Computed values

hexagonal CoCu (P6̄m2) was studied in r²SCAN, where its DOS within ~0.2 eV of E_F equals 0.526 states/eV per atom, its Fermi-surface average of v_F equals 5.216 10⁵ m/s, its degree of spin polarisation around E_F equals -45.08 % and its largest on-site spin moment equals 1.944 Bohr magnetons. The (001) face of tetragonal Fe₂Si (diiron silicide) (I4/mmm) (8.8 Å film) was studied in PBEsol, where its DOS within ~0.2 eV of E_F equals 1.017 states/eV per atom, its degree of spin polarisation around E_F equals -39.44 % and its largest on-site spin moment equals 2.197 Bohr magnetons. Within r²SCAN, the (100) surface of TiMoCo2Si2 (Pmn21) (7.2 Å film) is found to have a DOS within ~0.2 eV of E_F of 0.866 states/eV per atom. Within PBEsol, the (001) surface of rock-salt LaSb (Fm-3m) (12.9 Å film) is found to have a DOS within ~0.2 eV of E_F of 0.115 states/eV per atom. a (110)-oriented orthorhombic TiGeSi surface (F222) (4.3 Å film) was studied in LDA, where its DOS within ~0.2 eV of E_F equals 0.556 states/eV per atom. The (100) surface of BaAl4 (I4/mmm) (9.0 Å film) was studied in r²SCAN, where its DOS within ~0.2 eV of E_F equals 0.433 states/eV per atom. Within PBEsol, the (001) surface of Co (Fm-3m) (5.2 Å film) is found to have a DOS within ~0.2 eV of E_F of 1.524 states/eV per atom, a degree of spin polarisation around E_F of -79.77 % and a largest on-site spin moment of 1.835 Bohr magnetons. Within PBE, B11 TiCu is found to have a DOS within ~0.2 eV of E_F of 0.614 states/eV per atom and a Fermi-surface average of v_F of 3.646 10⁵ m/s. The (110) surface of LiAg2Cd (P4/mmm) (6.8 Å film) was studied in PBE+D3(BJ), where its DOS within ~0.2 eV of E_F equals 0.372 states/eV per atom. a (112̄0)-oriented hexagonal ScNb surface (P6̄m2) (6.1 Å film) was studied in PBE, where its DOS within ~0.2 eV of E_F equals 1.538 states/eV per atom. The (101) face of tetragonal VSb₂ (vanadium diantimonide) (I4/mcm) (4.2 Å film) was studied in r²SCAN, where its DOS within ~0.2 eV of E_F equals 0.824 states/eV per atom. Within WC, a (001) thin film of NiO (nickelous oxide) (about 8 Å thick) (remark: not the ground state) is found to have a DOS within ~0.2 eV of E_F of 1.018 states/eV per atom, a degree of spin polarisation around E_F of -26.05 % and a largest on-site spin moment of 1.182 Bohr magnetons. Within PBE, a (112̄0)-oriented trigonal Nb₂CN surface (P3m1) (4.9 Å film) is found to have a DOS within ~0.2 eV of E_F of 0.359 states/eV per atom. The (100) surface of PtNiGe (Pmmn) (7.0 Å film) was studied in PBEsol, where its DOS within ~0.2 eV of E_F equals 0.698 states/eV per atom. a (010)-oriented orthorhombic ordered NiSi₀.₅Ge₀.₅ surface (Pmc2₁) (5.8 Å film) was studied in RPBE, where its DOS within ~0.2 eV of E_F equals 0.648 states/eV per atom. Within LDA, orthorhombic ordered Ta₀.₅Nb₀.₅As₀.₅P₀.₅ (Imm2) is found to have a DOS within ~0.2 eV of E_F of 0.179 states/eV per atom. Within LDA, a (100)-oriented orthorhombic Ag₂PdSn surface (Pmmn) (4.7 Å film) is found to have a DOS within ~0.2 eV of E_F of 0.520 states/eV per atom. Within AM05, a (110) thin film of ScAu₂In (about 7 Å thick, with Pd for the outermost Au) (remark: doubtful) is found to have a DOS within ~0.2 eV of E_F of 0.569 states/eV per atom. Within PBEsol, a (110)-oriented cubic LiAuCuIn surface (F4̄3m) (6.6 Å film) is found to have a DOS within ~0.2 eV of E_F of 0.312 states/eV per atom. Within PBE, a (001) film of CoPd (about 9 Å thick ({311} on the underlying cubic axes), with Pt for the outermost Pd) is found to have a DOS within ~0.2 eV of E_F of 1.135 states/eV per atom, a degree of spin polarisation around E_F of -73.07 % and a largest on-site spin moment of 1.991 Bohr magnetons. Within PBEsol, a (110) thin film of Cu (copper) (about 8 Å thick, with Au for the outermost Cu) is found to have a DOS within ~0.2 eV of E_F of 0.323 states/eV per atom. Within PBEsol, rhombohedral AgAl₄ (R3̄m) is found to have a DOS within ~0.2 eV of E_F of 0.320 states/eV per atom. A (111) thin film of Al (aluminium) (about 12 Å thick, with Sb for the outermost Al) was studied in PBE+D3 (remark: doubtful: the k-mesh, or the interpolation on it, may be too coarse), where its DOS within ~0.2 eV of E_F equals 0.412 states/eV per atom. tetragonal LaC2 (I4/mmm) was studied in PBE, where its DOS within ~0.2 eV of E_F equals 0.343 states/eV per atom and its Fermi-surface average of v_F equals 7.145 10⁵ m/s. The (100) face of monoclinic WAs₂ (tungsten diarsenide) (C2/m) (16.0 Å film) was studied in WC, where its DOS within ~0.2 eV of E_F equals 0.582 states/eV per atom. a (110)-oriented tetragonal PtNi₃Al₄ surface (P4/mmm) (10.2 Å film) was studied in LDA, where its DOS within ~0.2 eV of E_F equals 0.421 states/eV per atom. Within vdW-DF2, a sheet of TaS2 (R-3m) (5 layers) is found to have a DOS within ~0.2 eV of E_F of 0.656 states/eV per atom. Within r²SCAN, a (001)-oriented NaCl-type aluminium arsenide surface (7.9 Å film) is found to have a DOS within ~0.2 eV of E_F of 0.495 states/eV per atom. The (100) face of orthorhombic ZrCoH₃ (zirconium cobalt trihydride) (Cmcm) (5.3 Å film) was studied in PBEsol, where its DOS within ~0.2 eV of E_F equals 0.428 states/eV per atom, its degree of spin polarisation around E_F equals -2.77 % and its largest on-site spin moment equals 0.796 Bohr magnetons. A sheet of FeSe (P4/nmm) (1 layer) was studied in rev-vdW-DF2 (remark: doubtful), where its DOS within ~0.2 eV of E_F equals 0.705 states/eV per atom. orthorhombic YCoC₂ (Amm2) was studied in revPBE, where its DOS within ~0.2 eV of E_F equals 0.404 states/eV per atom and its Fermi-surface average of v_F equals 2.289 10⁵ m/s. LaRu2P2 (I4/mmm) was studied in PBE, where its DOS within ~0.2 eV of E_F equals 0.536 states/eV per atom.